Simulation summary

WRh (P4/nmm) by hybrid DFT (HSE06) → minimum optical phonon frequency ω_min at the Γ point (imaginary modes negative) 81.27 cm⁻¹
CaMgPH (P4/nmm) by DFT-PBEsol → B_0 48 GPa